Calculated properties

SiO₂ (amorphous, 4.1 surface OH per nm²), C atom (bonded to 3 H and C; C-C 1.52 Å; one of 2 alike) of intact adsorbed Hf(NEtMe)4, coverage 0.69 per nm²
functional: r2SCAN+rVV10
remark: one small patch, and a learned potential made the glass; the surface is metastable, as it has a lower form; at best metastable, as a reacted form is lower
bond length d(C-H): 1.09 Å
height h above the top non-H atom of the adsorbate-free slab: -0.7 Å

amorphous form of InGaZnO₄, Ga atom (bonded to 4 O at 1.81 to 1.92 Å), defect-free, quenched sample 5
functional: HSE06 on r2SCAN geometries
remark: such values missed their lab check; a learned potential made the glass
quadrupole interaction constant C_Q of the ⁷¹Ga nucleus: 21.6 MHz

reaction RuO(dmpd)* → RuO* + dmpd* on Ru(10-15), dmpd: 2,4-dimethylpentadienyl
functional: r2SCAN+rVV10//rev-vdW-DF2
remark: the same calculation in rev-vdW-DF2 missed its lab check
activation energy from the adsorbed reactant: 0.24 eV